DFT results

monoclinic Hf3VCo4Si4 (Pm, monoclinic) by r²SCAN => average distance from Hf to its 16 nearest neighbors 2.925 Å, average distance from V to its 16 nearest neighbors 2.881 Å